Simulation summary

HfZrPtCo (F-43m) was studied in r2SCAN, where its B_0 equals 163 GPa.
Ni2CoCuSn4 (P-3m1) was studied in r2SCAN, where its B_0 equals 118 GPa.
Cr2Ir3Pt3 (Fmmm) was studied in PET-OMat-S (machine-learned potential), where its B_0 equals 221 GPa.
Within PET-OMat-S+D3(BJ) (machine-learned potential), C3Se8 (P-1) is found to have a B_0 of 17 GPa.
Y2CrPt3Si4 (P-4m2) was studied in SevenNet-l3i5 (machine-learned potential), where its B_0 equals 144 GPa.
Within PBEsol, ZrTlAl2 (P4/mmm) is found to have a B_0 of 93 GPa.
Within SevenNet-0 (machine-learned potential), GaScO3 (Cmcm) is found to have a B_0 of 195 GPa.
GaAl4BAs6 (P3m1) was studied in PBEsol, where its B_0 equals 76 GPa.
MnGeN2 (R-3m) was studied in SevenNet-l3i5 (machine-learned potential) (remark: not the ground state), where its B_0 equals 110 GPa.
Within PBEsol, Nb8In (I4/mmm) is found to have a B_0 of 171 GPa.
Within MACE-MPA-0 (machine-learned potential), Zr3Co2Cu (P4/mmm) is found to have a B_0 of 120 GPa.
Sn3Pb2Si (P3m1) was studied in PET-OMAD-S (machine-learned potential), where its B_0 equals 38 GPa.
BaSrRu2Rh4In8 (P2/m) was studied in PBEsol, where its B_0 equals 76 GPa.
Within MACE-MPA-0 (machine-learned potential), Y4Ni3Pt (P4/mmm) is found to have a B_0 of 88 GPa.
Within r2SCAN, IrRhPt4Al8 (P2/m) is found to have a B_0 of 181 GPa.
Fe2Pt2PdNi (P4mm) was studied in EAM (force field), where its B_0 equals 191 GPa.
GaBPAs (R3m) was studied in BEEF-vdW, where its B_0 equals 91 GPa.
Within PBEsol, Co4NiCu (P-6) is found to have a B_0 of 226 GPa.
Within EAM (force field), Ta3TiW2Pt2 (I4mm) is found to have a B_0 of 199 GPa.
Ca2YRuO6 (C2/m) was studied in SevenNet-0 (machine-learned potential) (remark: not the ground state), where its B_0 equals 138 GPa.
Within SevenNet-0 (machine-learned potential), TiVPt14 (Imm2) is found to have a B_0 of 248 GPa.
Within PET-OMat-S (machine-learned potential), Ca2Ni4AgP3 (P-4m2) is found to have a B_0 of 112 GPa.
Mg6SnSiNF (F-43m) was studied in r2SCAN, where its B_0 equals 71 GPa.
La3Pd4Ag4 (Immm) was studied in SevenNet-0 (machine-learned potential), where its B_0 equals 82 GPa.
Al2ZrO5 (Cmcm) was studied in HSE06, where its B_0 equals 170 GPa.
ScTiFe2 (P4/mmm) was studied in PET-OMat-S (machine-learned potential), where its B_0 equals 139 GPa.
Within rev-vdW-DF2, SnPb3O6 (R3) is found to have a B_0 of 55 GPa.
Within PBEsol, Nb4AlSn (I422) is found to have a B_0 of 163 GPa.
Sc6TeO4 (C2/m) was studied in PBEsol, where its B_0 equals 114 GPa.
KIrS2 (P-3m1) was studied in SevenNet-0 (machine-learned potential), where its B_0 equals 58 GPa.
CrAlF6 (R-3) was studied in PBEsol, where its B_0 equals 39 GPa.
Within HSE06, W2GaC (R3m) is found to have a B_0 of 230 GPa.